DFT results

| formula | system | method | remark | minimum segregation energy over all sites, relative to the most stable bulk Ru site (negative if bound) [eV] |
|---|---|---|---|---|
| Ti at the Σ7 (21-30)[0001] symmetric tilt grain boundary in hcp Ru | solute coverage 1.64 atoms/nm² | r2SCAN meta-GGA | this method missed its lab check | -0.97 |